First-principles data

## Ba3YBi2 (No. 123), no spin
r²SCAN results
formation energy: -0.9 eV/atom

## NaAlSiO4 (No. 147)
r2SCAN+U results
formation energy: -3.0 eV/atom
experiment: Na2Al2Si2O8 (phase not stated): formation enthalpy = -1006.2 kcal/mol, or -3.1168 eV/atom (298 K, crystalline, not glass)